DFT results

According to PBEsol, TaV2Mo2Si10 (I4/mmm) has a formation energy from the elements of -0.55 eV atom⁻¹.
At the HSE06 level, La2CdZnAs2O2 (P-4m2) shows a formation energy from the elements of -1.99 eV atom⁻¹.
At the r2SCAN level, Ga2InBN4 (R3m) shows a formation energy from the elements of -0.27 eV atom⁻¹.
At the SevenNet-0 (machine-learned potential) level, VMnAl2 (P4/mmm) shows a formation energy from the elements of -0.23 eV atom⁻¹.
According to vdW-DF3-opt2, InAu6Ca2 (Fm-3m) (remark: doubtful: it includes the strain energy of another functional's geometry) has a formation energy from the elements of -0.45 eV atom⁻¹.
According to vdW-DF-C09, CaLiCl3 (Cmc21) (remark: doubtful: it includes the strain energy of another functional's geometry) has a formation energy from the elements of -2.57 eV atom⁻¹.
At the r2SCAN+rVV10 level, VWHfTe6 (P3m1) shows a formation energy from the elements of -0.39 eV atom⁻¹.
According to AM05, Al5NiCoTa (Pmm2) has a formation energy from the elements of -0.34 eV atom⁻¹.
According to HSE06, ordered TaNiAl0.5In0.5 (P-4m2) has a formation energy from the elements of -0.22 eV atom⁻¹.
At the PBEsol level, ordered Zr0.8Ti0.2Mg (P4/mmm) shows a formation energy from the elements of 0.15 eV atom⁻¹.
At the AM05 level, Au4Cu5Hf (C2/m) (remark: doubtful: it includes the strain energy of another functional's geometry) shows a formation energy from the elements of -0.14 eV atom⁻¹.
According to r2SCAN, ordered Mg3Si0.5Ge1.5 (Imma) has a formation energy from the elements of -0.13 eV atom⁻¹.
According to r2SCAN, Ni3Pt3GeSi5 (P4mm) has a formation energy from the elements of -0.41 eV atom⁻¹.
According to PBEsol, Ge5SnS5Te (P3m1) has a formation energy from the elements of -0.19 eV atom⁻¹.
According to PBEsol, FeYb2H6 (Fm-3m) has a formation energy from the elements of -0.71 eV atom⁻¹.
At the HSE06 level, AlTi2O5 (Cmcm) (remark: doubtful: it includes the strain energy of another functional's geometry) shows a formation energy from the elements of -3.14 eV atom⁻¹.
At the r2SCAN level, Ta2Cr3C2N3 (P3m1) shows a formation energy from the elements of -0.45 eV atom⁻¹.
According to HSE06+D3(BJ), C9H7P3 (P-1) has a formation energy from the elements of 0.32 eV atom⁻¹.
At the RPA@r2SCAN level, YInTe2 (P4/mmm) shows a formation energy from the elements of -0.96 eV atom⁻¹.
At the r2SCAN level, LaCoGe (P4/nmm) (remark: doubtful: it relaxed to a cell whose proportions differ from the given one's by over 8%) shows a formation energy from the elements of -0.60 eV atom⁻¹.
At the r2SCAN level, H4PbAsCl3 (R3) shows a formation energy from the elements of -0.54 eV atom⁻¹.
At the OFR2 level, InGeP (Cm) (remark: doubtful: it includes the strain energy of another functional's geometry) shows a formation energy from the elements of 0.11 eV atom⁻¹.
At the vdW-DF2 level, Pd3O8 (R-3) (remark: doubtful: it includes the strain energy of another functional's geometry) shows a formation energy from the elements of -0.30 eV atom⁻¹.
According to PET-OMat-S (machine-learned potential), Co2Si3 (P-3m1) has a formation energy from the elements of -0.46 eV atom⁻¹.